Simulation summary

We ran PBEsol on the band of the Mo-C stretch of CH2 bonded to C and Mo (one mode per cell) at the reacting site after the step O-MoCl4* + AlEt3 → O-MoEtCl3* + AlEt2Cl (earlier: MoCl5 binds at O-H and loses Cl as HCl) on hydroxylated α-cristobalite SiO2(101) (single silanols, 4.9 OH/nm²) (simulation cell of 1.6 nm²) (remark: another conformer than in r2SCAN+rVV10; the product may have lower forms) and found that its average interatomic distance in the bonds that stretch is 2.095 Å.